Calculated properties

Formula; Symmetry; Case; Theory; Remark; Result
triclinic InAlSe2; P-1; -; TM; -; conduction-band effective mass 0.27 m_0
monoclinic Au7Ag3; C2/m; substitutional Cd on the Ag site (CdAg) (next to 2 Ag and 10 Au), 6.67% Cd doping; GGA-PBEsol; -; DOS near EF (about ±0.4 eV) 0.262 states/eV per atom
V2RuIrRh8; C2/m; -; vdW-DF-cx; -; mean atomic volume 13.5 Å³ per atom
tetragonal In5Al2PAs6; I-4m2; neutral In on the As site (InAs) (site 1 of 3), 28-atom cell, μi = μi(pure element); HSE; doubtful: it includes the strain energy of another functional's geometry; formation energy 3.08 eV